With r2SCAN on r2SCAN+rVV10 geometries, we obtain for a surface O atom (bonded to 2 Hf, and to B of the adsorbate; level with the adsorbate-free surface's top heavy atom) beside intact adsorbed BCl3 on bare (001) surface of monoclinic HfO2 (areal coverage of 0.95 per square nanometer) (remark: the surface is metastable, as it has a lower form; at best metastable, as a reacted form is lower; a bond of the surface opens) a ground-state QTAIM charge of O of -1.51 e and a QTAIM charge of O in the presence of the core hole, including the hole's charge of -0.90 e.